{"compound": "Zr2FeRh", "space_group": "Cmmm", "method": "PBEsol+DMFT", "largest local d moment surviving at long times in the paramagnet [μ_B]": 0.737, "maximum instantaneous local moment of a d shell [μ_B]": 1.852, "mass enhancement factor": 1.711}
{"compound": "W2CoPtNi2", "space_group": "P4mm", "method": "PBEsol+DMFT", "largest local d moment surviving at long times in the paramagnet [μ_B]": 0.542, "maximum instantaneous local moment of a d shell [μ_B]": 1.530, "mass enhancement factor": 1.500}
{"compound": "VCrFe4", "space_group": "F-43m", "method": "PBEsol+DMFT", "largest local d moment surviving at long times in the paramagnet [μ_B]": 3.496, "maximum instantaneous local moment of a d shell [μ_B]": 3.778}
{"compound": "YCoIn5", "space_group": "P4/mmm", "system": "+1.6% uniaxial strain along [001]", "method": "PBEsol+DMFT", "largest local d moment surviving at long times in the paramagnet [μ_B]": 0.129, "maximum instantaneous local moment of a d shell [μ_B]": 1.390, "mass enhancement factor": 1.178}